DFT results

Task: estimate the ωB97M-V/SMD//B3LYP-D4 result for aqueous-phase SiH(SiH3)F-SiH3 (bond at the dash intact, prior to any attack).
Answer: WBI of the Si–Si bond to the leaving group 0.97, IAO atomic charge at the Si centre 0.74 e, intrinsic atomic orbital (IAO) charge of the departing silicon 0.37 e, highest occupied MO energy -9.706 eV and LUMO energy (may be a diffuse state) 0.716 eV